Simulation summary

β-Si₃N₄(101̄0) with 4.5 NH₂/nm² and 4.5 NH/nm², band of the Si-N stretch of NH2 bonded to Si (3 modes per cell), supercell cross-section 1.3 nm²; PBEsol (remark: not checked against measurements); infrared intensity (per cell, field normal to the surface) 200 km/mol
ordered Hf₀.₅Zr₀.₅O₂ in P2₁, silver interstitial, ordered phase of the alloy; HSE06 (remark: a further charge may be stable; a lower state may be missing; the carriers may be the host's own; the guest may have taken a host atom's site; this method missed its lab check); lowest stable charge -1 e
amorphous In-Zn oxide (In:Zn = 2:1), Zn atom (neighbours O at 2.03, 2.07, 2.19 and 2.21 Å; H at 1.65 Å; nearest metal Zn at 3.07 Å; 1.65 Å from the defect) at two interstitial H from a split H2 (charge 0; as one H on metal and a hydroxyl; the metals nearest to either H are Zn at 1.6 Å, Zn at 2.4 Å, In at 2.5 Å, Zn at 2.6 Å and In at 2.7 Å); LAK on r2SCAN geometries (remark: such values missed their lab check; a learned potential made the glass); quadrupole coupling C_Q of ⁶⁷Zn 15.4 MHz; field-gradient asymmetry η 0.78
monoclinic zirconia in P2₁/c, silicon-hydrogen pair (Si_Zr–Hᵢ), charge 0, spin 1/2, about C1 symmetry, nucleus: Zr with 7 O at 2.04 to 2.27 Å, 3.37 Å from the atom with the most spin; HSE06 (remark: this charge is never the stable one; the isotropic part is numerically unsure by about 3 MHz; the isotropic part lacks core polarization); principal ⁹¹Zr hyperfine value (smallest in size) -5.75 MHz; principal ⁹¹Zr hyperfine value (middle in size) -6.04 MHz; principal ⁹¹Zr hyperfine value (largest in size) -9.25 MHz
thermal ALD of Ru on Ru(101̄5) from Ru(EtCp)(dmpd), then O₂, then H₂, doses: 10 Pa for 2 s then 100 Pa for 10 s then 100 Pa for 10 s, with 5 s purges, dmpd: 2,4-dimethylpentadienyl; a mean-field microkinetic model on rev-vdW-DF2 (worse than guessing on published processes) (remark: this model missed its lab check; every site acts as a step edge in the model; the precursor already loosens a ligand as it lands; the model has no sink for the precursor's carbon, so any that stays limits growth; no sign that the precursor is stable; the precursor may go on decomposing, so the real window may end far lower; the film may be impure); highest temperature of the ALD window (scanned from 50 to 400 °C) 400 °C
oxygen vacancy (V_O) close to the interface of arsenic-terminated GaAs(001) with Al₂O₃, 2.5 Å into the amorphous Al2O3 from interface 1, the upper As-terminated (001) face of GaAs against Al2O3, total charge +1, reaction: H in the O vacancy → the vacancy + H on a nearby anion; HISS (remark: one path at one site in one model; not checked against measurements); forward barrier 2.31 eV
Co in P63/mmc, free-standing 1.1 nm thick (11-20) film, 9 atomic layers; r2SCAN on rescaled PBEsol geometries (remark: not checked against measurements); excess energy over the bulk crystal (0 K) 0.290 eV/atom; excess energy per nominal surface area (0 K) 2.44 J/m²
capacitor stack at 0 V (film: wurtzite Ga₀.₆₇Sc₀.₃₃N (0001), both electrodes: B-terminated TiB₂ (0001)), 8 cation planes thick, ordered alloy with zigzag chains of the rarer cation, AlB₂-type TiB₂ strained to fit the film, single domain; PBEsol with a finer k-mesh on r2SCAN+rVV10 geometries (remark: the same calculation in HSE06 missed its lab check; the electrode is strained by up to 5.3%; an electrode reconstructed; an interface reacted); electron barrier (interface that the polarization points away from) 1.47 eV; electron barrier (interface that the polarization points toward) 2.27 eV; hole barrier (interface that the polarization points away from) 1.55 eV; hole barrier (interface that the polarization points toward) 0.75 eV